Simulation summary

bare (001) surface of monoclinic ZrO₂, surface O atom (bonded to H and 2 Zr; donating an H bond to O; 0.1 Å above the adsorbate-free surface's top heavy atom) beside reacted EtOH (split into C2H5O (on Zr) and H (on O)), coverage 0.93 per nm²; r2SCAN on r2SCAN+rVV10 geometries (remark: the surface is metastable, as it has a lower form; other products may be lower); Bader atomic charge q(O) in the electronic ground state -1.36 e; net Bader charge of the core-ionized oxygen atom, core-hole charge included -0.84 e
a-InGaZnO (In:Ga:Zn = 3:1:1), metal with a share of the trapped electrons at interstitial H (charge -1; with two electrons trapped on metals); r2SCAN ΔSCF (remark: not checked against measurements; a learned potential made the glass; without the cell's charged background, about 0.2 eV higher per unit of positive charge; most sites may ionize in a larger cell; most sites include a lasting rearrangement of the glass; most sites are probably less stable than at charge +1); mean shift in Ga 2p core-electron binding energy (ΔCEBE) across 9 sites where the atom is gallium, measured from that element's average in the defect-free film -0.62 eV; lowest Ga 2p binding energy shift among 9 Ga sites with respect to the Ga average in the defect-free film -0.87 eV; highest Ga 2p core-level shift among 9 Ga sites, relative to the mean Ga 2p binding energy of the defect-free film -0.22 eV
IrSi (iridium monosilicide) (space group Pnma), self-supporting film (orientation (001), thickness 1.88 nm), 24 atomic layers, both faces Si-terminated and cut 0.89 Å above the next Ir layer, 300 K, current along [010], by projection on atomic spheres; DFT-r2SCAN; fraction of the ballistic conductance carried by layer 7 from the top (Ir) 8.2 %; fraction of the ballistic conductance carried by layer 8 from the top (Si) 0.6 %; fraction of the ballistic conductance carried by layer 9 from the top (Si) 0.5 %; fraction of the ballistic conductance carried by layer 10 from the top (Ir) 5.9 %; fraction of the ballistic conductance carried by layer 11 from the top (Ir) 6.6 %; fraction of the ballistic conductance carried by layer 12 from the top (Si) 0.4 %
α-cristobalite SiO₂(101) surface with 4.9 single silanol groups per nm², band of the O-H stretch of hydrogen-bonded OH bonded to Si (one mode per cell) at the reacting site after the step O-SiMe3* + MoO2Cl2 → O-MoO2Cl* + SiMe3Cl (earlier: SiMe3(NMe2) binds at O-H and loses NMe2 as HNMe2), 1.6 nm² cell; rev-vdW-DF2 (remark: the product may have lower forms); mean length of the bonds involved in the stretch 0.985 Å
bare (001) surface of monoclinic HfO₂, surface Hf atom (bonded to 6 O, and to N of the adsorbate; 1.0 Å below the adsorbate-free surface's top heavy atom) beside intact adsorbed N2H4, coverage 0.95 per nm²; r2SCAN ΔSCF on r2SCAN+rVV10 geometries (remark: its lab check passed, but had no case like this; the surface is metastable, as it has a lower form; its calibration, in a metal, may not carry over; less sure for a transition metal in a compound); Hf 4f7/2 BE (vs. E_vac of the adsorbate-free surface, one-point calibration to experiment) 22.21 eV
additional C atom in a-Ru₃₇Ta₃₇N₂₆, in one cell, at the most stable site, with nearby atoms Ru 2.04, Ta 2.15, Ru 2.17, Ta 2.18, Ta 2.20, Ta 2.29 Å away, without zero-point energy; DFT-r2SCAN (remark: not checked against measurements; a learned potential made the glass); heat of solution per atom at the most favorable site, relative to diamond -0.38 eV
single Ag interstitial in H-free a-SiOC containing 9% C, charge 0, mean over cells; DFT-r2SCAN (remark: not checked against measurements; the glass is a bond-switching model; a lower path may be missing); energy barrier to migrate 10 Å from the most stable site 0.92 eV
reaction Mo(CH2CHCH2)Cp(CO)2* + O* → MoCp(CO)2* + CH2CH(CH2)O* on Mo(321) precovered with 10.8 O per nm², 1.67 nm² cell; optB88-vdW//rev-vdW-DF2 (remark: the same calculation in rev-vdW-DF2 missed its lab check on clean surfaces' barriers; the barrier may be far too high, as the path may not begin at the reactant's lowest pose; the surface itself rearranges; the program warned about an electronic state; the layer rearranges into a higher form than its reference, and a lower one may exist; the path's real top is probably higher; the clean surface's value is doubtful; the clean surface was searched harder than the layer; only an estimate, as no saddle converged; it binds differently on the clean surface; the clean surface's cell may differ in width; further bonds break past the saddle); transition-state destabilization relative to the clean surface, both energies referenced to the gas (positive = less stable) 7.70 eV
c-silicon, Sb_Si–V_Si center, in its lowest form at each charge; DD-r2SCAN (remark: the spin is unsure); V_rel (q = 0) -6.9 Å^3; (dE_f/dε_∥)_min over orientations, (001) biaxial strain, tension positive, q = 0 -11 meV/%; upper bound over defect orientations of the formation energy change per unit tensile biaxial strain in the (001) plane, defect charge 0 183 meV/%; strain derivative of the defect formation energy for uniaxial stress along [110] (tensile strain positive), charge state 0, minimum over defect orientations -16 meV/%; maximum ∂E_form/∂ε over orientations, uniaxial tension along [110] with lateral relaxation, charge state 0 174 meV/%
amorphous In2O3, O atom (bonded to 4 In; 3.97 Å from the defect) at an O vacancy holding one H (charge +1; as H on metal; the missing O was bonded to 4 In; nearest metals In at 1.9 Å, In at 2.2 Å, In at 2.2 Å, In at 2.7 Å and In at 3.4 Å); LAK on r2SCAN geometries (remark: such values missed their lab check; a learned potential made the glass); C_Q (e²qQ/h) of ¹⁷O -0.92 MHz
SiO₂ on strain-free, (001)-oriented Si₀.₇₅Ge₀.₂₅, O atom (bonded to 2 Si at 1.59 to 1.66 Å with an angle of 132°; 3.4 Å from the defect's centre; 1.3 Å into the amorphous SiO2 from the interface) at a Ge dangling bond (backed by three Si) (charge -1; 0.4 Å into the Si0.75Ge0.25 from the interface) in a stack; PBEsol ΔSCF on HSE06 geometries (remark: atoms' shifts narrowly missed their lab check; one small model of the interface; the alloy is an ordered stand-in); O 1s BE shift vs. the same atom without the defect -0.68 eV; contribution of initial-state effects to the oxygen 1s XPS shift compared with the same atom without the defect -0.58 eV; screening part of the defect-induced O 1s core-level shift (same atom, with vs. without the defect) -0.10 eV
BN (space group F-43m), vanadium (V, which isn't a vacancy) on B's site, charge -1, spin 3/2, about C3v symmetry, nucleus: V with 4 N at 1.85 to 1.86 Å, part of the defect and with the most spin; r2SCAN on HSE06 geometries (remark: not checked against measurements); quadrupole coupling constant e²qQ/h for ⁵¹V 8.49 MHz
β-Si3N4 (space group P63/m), Ge on Si's site next to P on Si's site, charge 0, spin 1/2, about C1 symmetry, nucleus: Si with 4 N at 1.66 to 1.74 Å, 2.99 Å from the atom with the most spin; r2SCAN on HSE06 geometries (remark: this charge is never the stable one; the isotropic part lacks core polarization); isotropic hyperfine constant a(²⁹Si) -42.7 MHz; ²⁹Si dipolar hyperfine coupling T (A∥ = a_iso + 2T) -4.09 MHz
non-crystalline Ga-Zn oxide of metal composition Ga:Zn = 1:2, Zn atom (bonded to 4 O; 3.13 Å from the defect) at an O vacancy holding one H (charge -1; as H on metal; the missing O was bonded to 1 Ga and 3 Zn; nearest metals Ga at 1.8 Å, Zn at 2.1 Å, Zn at 2.2 Å, Zn at 2.8 Å and Zn at 3.2 Å); DFT-r2SCAN (remark: not checked against measurements; a learned potential made the glass; metals trap two of the electrons, and in HSE06 such forms are almost never as stable as charge +1; without the cell's charged background, about 0.2 eV higher per unit of positive charge; with the core hole its sign may differ); initial-state Zn 1s core-level binding energy shift relative to the Zn average in the defect-free film 0.41 eV; defect-induced initial-state shift in the Zn 1s binding energy of the same atom 0.32 eV
surface reaction Ru(acac)2(CO)₂* -> Ru(acac)(CO)₂* + acac* on the (101̄5) surface of Ru precovered with 5.9 CO per nm², 1.69 nm² cell, acac: acetylacetonate; optB88-vdW//rev-vdW-DF2 (remark: the same calculation in rev-vdW-DF2 missed its lab check on clean surfaces' barriers; the clean surface was searched harder than the layer; DFT didn't follow the whole path; it binds differently on the clean surface; the clean surface's value is doubtful); transition-state destabilization relative to the clean surface, both energies referenced to the gas (positive = less stable) 1.64 eV
beta-Ga2O3 (space group C2/m), Ge on Ga's site next to Ti on Ga's site, charge +1, spin 1/2, on the Ga site with 4 O at a mean 1.84 Å and the Ga site with 6 O at a mean 2.00 Å, about C1 symmetry, nucleus: Ga with 6 O at 1.93 to 2.07 Å, 3.05 Å from the atom with the most spin; PBEsol on HSE06 geometries; nuclear quadrupole coupling constant (NQCC) of gallium-69 7.29 MHz; site spin magnetisation (Voronoi-cell integration) 0.015 electrons
Ag-doped Σ9 (221)[11̄0] symmetric tilt grain boundary of fcc Rh, most stable site, one solute atom per 0.87 nm²; DFT-r2SCAN; shortest Ag-Rh distance from the solute 2.68 Å; Q_Bader(Ag solute) 0.05 e; site volume of the Ag solute from Voronoi tessellation 15.4 Å^3
Ni(CH₂CHCH₂)₂* → Ni(CH₂CHCH₂)* + CH₂CHCH₂* step on a mixed Ni/Si-terminated NiSi(111) slab carrying 5.2 co-adsorbed I per nm², 1.16 nm² cell; harmonic transition-state theory on RPBE//rev-vdW-DF2 (remark: the layer rearranges into a higher form than its reference, and a lower one may exist; the saddle has no imaginary mode on a rigid slab; the surface itself rearranges; may be too fast, as any rise to the separated fragments isn't counted; the reactant is unbound in this method, so this means little); log10 of the rate constant of the forward reaction in s⁻¹ at 200 °C 13.0; log10 of the rate constant of the forward reaction in s⁻¹ at 300 °C 13.1; log10 of the rate constant of the forward reaction in s⁻¹ at 400 °C 13.1
bare amorphous Al2O3, one impact of a neutral 25 eV Ar atom, incident along the normal, aimed at a point 0.1 Å from the highest Al atom, on a line that passes 0.10 Å from Al 0.5 Å below the top and 1.69 Å from O at the top, slab at 0 K, at the moment of the greatest force on the projectile; PBEsol on r2SCAN geometries (remark: not checked against measurements; one trajectory, not a mean; a learned potential made the glass); system potential energy measured from that of the unperturbed target and the free projectile 12.79 eV
O vacancy with added 2 H near the interface of SiO2 on Si(001) (model 3), 5.6 Å into the amorphous SiO2 from interface 1; TASK (remark: one site in one model; one charge is only metastable; the passivant doesn't stay bonded at the defect; includes a wider rearrangement of the stack; its depth differs with its charge; the same calculation in HSE06 missed its lab check); (+2/0) charge transition level above the Si VBM -1.89 eV
Cl adsorbed on clean Ta(110), coverage 4.3 nm⁻², 0.92 nm² cell; RPBE//r2SCAN+rVV10 (remark: r2SCAN+rVV10 missed its lab check on level shifts); electron work function 4.09 eV; change in surface work function compared with the surface before modification -0.54 eV
a-InGaZnO (In:Ga:Zn = 1:4:1), Zn atom (bonded to 5 O; 2.66 Å from the defect) at an O vacancy holding two H (charge +2; as one H on metal and a hydroxyl; the missing O was bonded to 3 Ga and 1 Zn; nearest metals Ga at 1.8 Å, Ga at 2.0 Å, Ga at 2.4 Å, Zn at 2.7 Å and Ga at 3.5 Å); HSE06 on r2SCAN geometries (remark: such values missed their lab check; a learned potential made the glass); nuclear quadrupole coupling constant C_Q of ⁶⁷Zn -30.0 MHz
rutile stannic oxide, point defect Pd_Sn, charge -1, spin 1/2, about C2h symmetry, nucleus: Sn with 6 O at 2.00 to 2.08 Å, 3.19 Å from the atom with the most spin, mean of 2 alike; DFT-HSE06 (remark: the isotropic part lacks core polarization); isotropic ¹¹⁹Sn hyperfine coupling constant A_iso 92.1 MHz; anisotropic part (A∥ − a)/2 of the ¹¹⁹Sn hyperfine interaction -5.70 MHz
rutile (titania), point defect Pt_Ti, net spin 0 μB at charge 0 and 1 μB at charge -1; HISS (remark: depends on the cell's size; such values missed their lab check); E(q = 0, R_eq of q = -1) − E(q = 0, R_eq of q = 0) 1.14 eV; HR factor, q = 0, starting at the q = -1 geometry 15; accepting-mode phonon energy ħΩ for charge state 0, along the 0/-1 configuration coordinate 71 meV; accepting-mode phonon energy ħΩ for charge state -1, along the 0/-1 configuration coordinate 60 meV